baddeleyite-type HfO2, La_Hf-Sr_Hf pair; r2SCAN; complex binding energy (La_Hf′ + Sr_Hf′′ → (La_Hf–Sr_Hf)′′′, positive means attraction) -0.24 eV
low quartz (SiO2), As_Si-Mg_Si pair; r2SCAN (remark: the host may rearrange around As_Si–Mg_Si(+2); the host may rearrange around Mg_Si(+1); a lower state of Mg_Si(+1) may be missing); complex binding energy (As_Si• + Mg_Si• → (As_Si–Mg_Si)••, positive means attraction) 0.29 eV
4H-SiC, Cl incorporated on the C sublattice next to vanadium incorporated on the Si sublattice; HSE06; complex binding energy (Cl_C••• + V_Si× → (Cl_C–V_Si)•••, positive means attraction) 1.12 eV; complex binding energy (Cl_C•• + V_Si× → (Cl_C–V_Si)••, positive means attraction) 2.31 eV; complex binding energy (Cl_C•• + V_Si′ → (Cl_C–V_Si)•, positive means attraction) 2.05 eV; complex binding energy (Cl_C• + V_Si′ → (Cl_C–V_Si)×, positive means attraction) 1.57 eV; complex binding energy (Cl_C× + V_Si′ → (Cl_C–V_Si)′, positive means attraction) 1.29 eV
m-ZrO2, Al_Zr-Sr_Zr pair; r2SCAN (remark: the host may rearrange around Al_Zr–Sr_Zr(-1); the host may rearrange around Sr_Zr(0)); complex binding energy (Al_Zr′ + Sr_Zr× → (Al_Zr–Sr_Zr)′, positive means attraction) 1.62 eV
corundum (Al2O3), Cl_O-H_i pair; PBE0; complex binding energy (Cl_O• + H_i• → (Cl_O–H_i)••, positive means attraction) 0.28 eV; complex binding energy (Cl_O• + H_i′ → (Cl_O–H_i)×, positive means attraction) 0.85 eV
β-Ga2O3 (C2/m), Be on Ga's site next to C on O's site; HSE06 (remark: Be_Ga–C_O(+5) has rearranged away from the named sites; Be_Ga–C_O(+5) may not be converged); complex binding energy (Fermi energy at mid-gap, positive means attraction) 2.52 eV
monoclinic HfZrO4 (Pc, no. 7), Si_Hf-v_Hf pair, ordered alloy structure; r2SCAN (remark: Si_Hf–v_Hf(-4) may not be converged; v_Hf can rearrange into a lower defect); complex binding energy (Si_Hf× + v_Hf′′′′ → (Si_Hf–v_Hf)′′′′, positive means attraction) 1.25 eV